Task: estimate the r²SCAN+rVV10 result for Rb3SnSb3 [Cm].
Answer: 5s orbital population per Sb atom (occupied states) 1.7, E_F-referenced center of mass of the occupied Sb 5s partial DOS -9.32 eV, 5p orbital population per Sb atom (occupied states) 3.8 and E_F-referenced center of mass of the occupied Sb 5p partial DOS -2.48 eV